Simulation summary

crystal	space group	system	functional	remark	result
the reaction CH3CH(CH3)C(CH3)CH3* → CH3C(CH3)C(CH3)CH3* + H* on Ru(0001)	-	-	harmonic transition-state theory on optB88-vdW//rev-vdW-DF2	the same calculation in rev-vdW-DF2 missed its lab check on barriers; no saddle, as the path falls straight to the products	log₁₀ of the forward rate constant kf (s⁻¹) at 200 °C 11.5; log₁₀ of the forward rate constant kf (s⁻¹) at 300 °C 11.8; log₁₀ of the forward rate constant kf (s⁻¹) at 400 °C 12.1; log10 of the site-normalized backward rate constant in s⁻¹ at unit coverages, 300 °C 6.9
orthorhombic Nb7B6C3	Cmmm	structure optimized with r2SCAN, axes chosen so that b > c > a	r2SCAN meta-GGA	-	ρ₀λ product along a (constant mean free path approximation) 19.3 ×10⁻¹⁶ Ω m²; product of bulk resistivity and electron mean free path for current along b, with constant mean free path 49.6 ×10⁻¹⁶ Ω m²; c-axis ρ₀λ figure of merit in the constant-mean-free-path approximation 20.3 ×10⁻¹⁶ Ω m²; ρλ product (constant mean free path, from the direction-averaged conductivity) 24.8 ×10⁻¹⁶ Ω m²
random-alloy hcp Ru0.833Ta0.167 with its (0001) plane slipped by half of 1/3[1-100]	-	segregation not included	r2SCAN meta-GGA	rough	dilation normal to the fault plane 0.08 Å
Sn single atom + 2 V_S2 (adjacent columns) in free-standing 1H-WS2 monolayer	-	-	r2SCAN+rVV10	not checked against measurements	through-plane migration barrier across the sheet from the landing site 3.34 eV